Simulation summary

With DFT (r2SCAN), we obtain for PrPt2 (Fd-3m) a cell parameter a of 7.790 Å. Experiment gives it a = 7.709 Å.
Calculations on rhombohedral B4C (R-3m) with r2SCAN-L yield a cell parameter a of 5.635 Å and a length of lattice vector c of 12.094 Å. Measurements on it find a = 5.6, c = 12.07 Å.